Computed values

CuMg2GaS4 in I-42m / r2SCAN, averaged at 300 K, over all directions / mean hole mass: 3.72 mₑ
BaSiN2 in Cmce, #64 / r2SCAN, averaged at 300 K, over all directions / mean hole mass: 0.98 mₑ
SrCaTbBiO6 in P2_1, #4 / r2SCAN+rVV10, without spin-orbit coupling, averaged at 300 K, over all directions / mean hole mass: 4.97 mₑ
Al4SiC4 in P63mc / a calculation of effective masses (r2SCAN on HSE06's structure, without spin-orbit coupling) / mean hole mass: 2.43 mₑ / hole mass in the lightest direction: 1.70 mₑ / hole mass in the heaviest direction: 16.91 mₑ / density-of-states mass of the holes: 5.26 mₑ / holes' distance to the next band at their edge: 0.00 eV / holes' least distance to the next band, among the states near their edge: 0.00 eV
CuCd2InS4 in I-42m, #121 / r2SCAN, averaged at 300 K, over all directions / mean hole mass: 1.25 mₑ
WN2 in P6422 / r2SCAN, without spin-orbit coupling, averaged at 300 K, over all directions / mean hole mass: 0.89 mₑ
beryllium telluride in F-43m, #216 / r2SCAN+rVV10, averaged at 300 K / mean hole mass: 0.41 mₑ